Simulation summary

Bi2Te3-type In2Te3 (R-3m), sheet, 2 layers by PBE (remark: doubtful) => density of states within about 0.2 eV of the Fermi level 0.329 states/eV per atom
Cu (Fm-3m), (111) surface, 6.2 Å film by PBEsol (remark: doubtful) => density of states within about 0.2 eV of the Fermi level 0.351 states/eV per atom
SnZrS2Se2 (P2/m) by r2SCAN+rVV10 (remark: doubtful) => density of states within about 0.2 eV of the Fermi level 0.091 states/eV per atom
strontium iron arsenide (SrFe2As2) (I4/mmm), (100) surface plane, 7.9-Å-thick slab by PBE => density of states within about 0.2 eV of the Fermi level 0.743 states/eV per atom, spin polarisation near the Fermi level 5.16 %, largest spin moment on one atom 1.994 μB
HfRh3 (Pm-3m) by r2SCAN => density of states within about 0.2 eV of the Fermi level 0.809 states/eV per atom, mean Fermi velocity 4.645 10⁵ m/s
thorium dodecaboride (ThB12) (Fm-3m), (001) surface plane, 3.8-Å-thick slab by PBEsol (remark: doubtful) => density of states within about 0.2 eV of the Fermi level 0.163 states/eV per atom
NiCoHfSi2 (C2/m), (010) surface plane, 3.7-Å-thick slab by r2SCAN+rVV10 (remark: doubtful) => density of states within about 0.2 eV of the Fermi level 0.699 states/eV per atom
MoWTe4 (Pmn2_1), two-dimensional (2D) nanosheet, 2 monolayers by LDA => density of states within about 0.2 eV of the Fermi level 0.211 states/eV per atom